AgCdSb (space group F$\bar{4}$3m, cubic), r2SCAN-optimized geometry by HSE06 + Boltzmann transport with a constant mean free path (remark: not checked against measurements; without dispersion, so weakly bound layers or chains may lie too far apart) -> orbital magnetoresistance with the field perpendicular to the current (three-axis average, field × mean free path = 100 T nm) 1.5 %, orbital magnetoresistance with the field perpendicular to the current (three-axis average, field × mean free path = 1000 T nm) 46 %, orbital LMR at B × MFP = 100 T nm (mean of three axes) 1.3 %, orbital LMR at B × MFP = 1000 T nm (mean of three axes) 19 %